First-principles data

Crystal & Case & Theory & Remark & Integrated IR absorption intensity per cell, polarised along the surface normal [km/mol] \\
\hline
low-cristobalite SiO₂(101) (single-silanol coverage: 4.9 nm⁻²) & band of the umbrella of CH3 bonded to Al (one mode per cell) at the reacting site after the step O-SiMe3* + AlMe2(OiPr) → O-AlMe(OiPr)* + SiMe4 (earlier: SiMe3(NMe2) binds at O-H and loses NMe2 as HNMe2), supercell cross-section 1.6 nm² & DFT (PBEsol) & not checked against measurements; the product may have lower forms & 19 \\